First-principles data

[DFT-r2SCAN] Ta5W2 (#166): lattice parameter along the a axis = 4.631 Å, unit-cell edge length c = 19.60 Å, calculated density = 17.41 g/cm^3, mean nearest-neighbour distance = 2.744 Å, separation of the closest pair of atoms = 2.714 Å
[DFT-r2SCAN] Li2MnSnSe4 (#82), Ag replacing Mn (AgMn), 1 of 4 replaced: lattice parameter along the a axis = 5.893 Å, unit-cell edge length c = 11.76 Å, average distance from the dopant site to its 4 nearest neighbors = 2.623 Å, ΔV/V (per-atom volumes) = -0.027 %
[DFT-HSE06] NaBaScSi2O7 (#11), H replacing O (HO) (site 1 of 5), 1 of 14 replaced: lattice parameter along the a axis = 6.964 Å, lattice parameter b = 5.635 Å, unit-cell edge length c = 8.992 Å, average distance from the dopant site to its 2 nearest neighbors = 1.875 Å, ΔV/V (per-atom volumes) = 1.669 %
[DFT-r2SCAN] Ti2CrPt9 (#123), W replacing Cr (WCr), 1 of 4 replaced: lattice parameter along the a axis = 3.919 Å, unit-cell edge length c = 11.76 Å, average distance from the dopant site to its 12 nearest neighbors = 2.758 Å, ΔV/V (per-atom volumes) = 0.339 %
[DFT-r2SCAN] TaMoCo5Pt (Amm2): lattice parameter along the a axis = 4.235 Å, lattice parameter b = 5.261 Å, unit-cell edge length c = 8.905 Å
[DFT-HSE06] YScO3 (R3): lattice parameter along the a axis = 5.651 Å, unit-cell edge length c = 14.73 Å
[DFT-r2SCAN] LaN2 (#139), C replacing N (CN), 4.17% C-doped: lattice parameter along the a axis = 3.746 Å, unit-cell edge length c = 6.269 Å, ⟨dNN⟩ at the dopant site = 1.210 Å, ΔV/V (per-atom volumes) = 1.388 %
[DFT-PBEsol] Cs2NaYbCl6 (Fm-3m): lattice parameter along the a axis = 10.60 Å [measured: a = 10.677 Å (elpasolite (cubic K2NaAlF6 type), powder X-ray diffraction)]
[DFT-r2SCAN] Ra2AuO3 (#71): lattice parameter along the a axis = 3.899 Å, lattice parameter b = 4.511 Å, unit-cell edge length c = 13.55 Å, calculated density = 9.712 g/cm^3, mean nearest-neighbour distance = 2.326 Å, separation of the closest pair of atoms = 2.078 Å
[DFT-r2SCAN] Nb4InB2P (#187): lattice parameter along the a axis = 3.303 Å, unit-cell edge length c = 13.03 Å, calculated density = 7.269 g/cm^3, mean nearest-neighbour distance = 2.394 Å, separation of the closest pair of atoms = 2.243 Å
[DFT-r2SCAN] Ca2In8Ga (Cmmm): lattice parameter along the a axis = 6.729 Å, lattice parameter b = 6.770 Å, unit-cell edge length c = 12.47 Å
[DFT-r2SCAN] RbTlIn2I4 (#10), Cd replacing Tl (CdTl), 1 of 4 replaced: lattice parameter along the a axis = 8.655 Å, lattice parameter b = 4.999 Å, unit-cell edge length c = 8.669 Å, average distance from the dopant site to its 6 nearest neighbors = 3.383 Å, ΔV/V (per-atom volumes) = -1.570 %
[rev-vdW-DF2] GeI2 (#166), Te replacing I (TeI) (site 2 of 3), 4.17% Te-doped: lattice parameter along the a axis = 4.209 Å, unit-cell edge length c = 20.80 Å, average distance from the dopant site to its 3 nearest neighbors = 2.857 Å, ΔV/V (per-atom volumes) = -1.116 %
[DFT-r2SCAN] SrPdSb (I41md), La substituting for Sr, 1 in 10: lattice parameter along the a axis = 4.509 Å, unit-cell edge length c = 15.93 Å, average distance from the dopant site to its 12 nearest neighbors = 3.426 Å, ΔV/V (per-atom volumes) = -0.553 %
[r²SCAN+rVV10] ordered PtSe1.5Te0.5 (#12), Cr replacing Pt (CrPt) (next to 5 Se and 1 Te), 1 of 12 replaced: lattice parameter along the a axis = 12.44 Å, lattice parameter b = 3.808 Å, unit-cell edge length c = 12.47 Å, average distance from the dopant site to its 6 nearest neighbors = 2.572 Å, ΔV/V (per-atom volumes) = 0.722 %
[DFT-r2SCAN] Cs2AgAuCl6 (#139), I replacing Cl (ICl) (next to 1 Ag), 1 of 24 replaced: lattice parameter along the a axis = 7.356 Å, unit-cell edge length c = 11.32 Å, ⟨dNN⟩ at the dopant site = 2.646 Å, ΔV/V (per-atom volumes) = 2.273 %
[DFT-r2SCAN] Ta3WCu4Al4 (#8), Nb replacing Ta (NbTa) (next to 7 Al, 5 Cu, 1 Ta and 3 W), 1 of 9 replaced: lattice parameter along the a axis = 8.462 Å, lattice parameter b = 5.005 Å, unit-cell edge length c = 7.992 Å, average distance from the dopant site to its 16 nearest neighbors = 2.922 Å, ΔV/V (per-atom volumes) = 0.118 %
[DFT-r2SCAN] FeSb2O6 (#136): lattice parameter along the a axis = 4.687 Å, unit-cell edge length c = 9.415 Å
[r²SCAN+D3(BJ)] TaS2 (#166), O replacing S (OS) (site 1 of 2), 1 of 16 replaced: lattice parameter along the a axis = 3.338 Å, unit-cell edge length c = 36.00 Å, average distance from the dopant site to its 3 nearest neighbors = 2.079 Å, ΔV/V (per-atom volumes) = -1.227 %
[DFT-r2SCAN] GeSi12C (#160), P replacing Ge (PGe), 1 of 4 replaced: lattice parameter along the a axis = 3.761 Å, unit-cell edge length c = 64.60 Å, average distance from the dopant site to its 4 nearest neighbors = 2.325 Å, ΔV/V (per-atom volumes) = -0.575 %
[DFT-r2SCAN] La4Ni3O8 (#69), Ir replacing Ni (IrNi) (site 1 of 2), 1 of 6 replaced: lattice parameter along the a axis = 5.618 Å, lattice parameter b = 5.620 Å, unit-cell edge length c = 26.23 Å, average distance from the dopant site to its 4 nearest neighbors = 2.028 Å
[r²SCAN+rVV10] CdCl2-type CoCl2 (R-3m): lattice parameter along the a axis = 3.518 Å, unit-cell edge length c = 17.09 Å, calculated density = 3.530 g/cm^3, mean nearest-neighbour distance = 2.426 Å, mean interlayer distance = 5.697 Å [measured: a = 3.544 Å (CdCl2 type), density = 3.356 g/cm³ (hexagonal, 298 K)]
[DFT-r2SCAN] Ta24MoW11 (#8): lattice parameter along the a axis = 13.75 Å, lattice parameter b = 9.708 Å, unit-cell edge length c = 10.35 Å
[DFT-r2SCAN] BaTiO3 (#38), Na replacing Ti (NaTi), 1 of 8 replaced: lattice parameter along the a axis = 4.026 Å, lattice parameter b = 5.753 Å, unit-cell edge length c = 5.785 Å, average distance from the dopant site to its 6 nearest neighbors = 2.242 Å, ΔV/V (per-atom volumes) = 2.878 %